Calculated properties

[r2SCAN+rVV10] one N2 molecule on free-standing monolayer 1H-MoS2 with a vacancy of one Mo and three of its S neighbours (cut from the upper face), in its physisorption well on the upper side (remark: the defect has reconstructed, with an atom moved to another site): N–N bond length of the molecule = 1.099 Å, displacement of the most displaced sheet atom = 0.02 Å, net spin magnetisation = 0.00 μ_B